First-principles data

Crystal & Space group & Functional & Mean atomic volume [Å³ per atom] \\
\hline
SrCuS2O6 & C2/c & r²SCAN+U & 14.1 \\